Calculated properties

amorphous InGaZnO₄, Ga atom (bonded to 4 O; 2.58 Å from the defect) at interstitial H (charge +1; as a hydroxyl; nearest metals In at 2.3 Å, Ga at 2.4 Å, In at 2.5 Å, Ga at 2.6 Å and Ga at 2.9 Å)
functional: DFT-r2SCAN
remark: such values missed their lab check; a learned potential made the glass
gallium-71 quadrupolar coupling C_Q: -21.9 MHz
asymmetry parameter η of the electric field gradient tensor: 0.41